DFT results

crystal, symmetry, case, method, result, measured
tetragonal ordered Mg0.5Hg0.5S, #115, -, DFT (LDA), hole effective mass (harmonic mean over directions) 0.338 mₑ; modulus of rigidity (Hill average) 16.91 GPa; Young's modulus E in the Hill approximation 46.60 GPa; stiffness matrix element C11 95.78 GPa; stiffness matrix element C12 43.74 GPa, -
ScInN2, R-3m, -, DFT (r2SCAN), hole effective mass (harmonic mean over directions) 0.425 mₑ, -
rutile HfO2, #136, -, PW91, hole effective mass (harmonic mean over directions) 1.905 mₑ, -
zincblende GaAs, #216, at 2 GPa, DFT (PBE), hole effective mass (harmonic mean over directions) 0.058 mₑ, GaAs (F-43m) at ambient pressure: hole mass 0.5 m_e (298 K)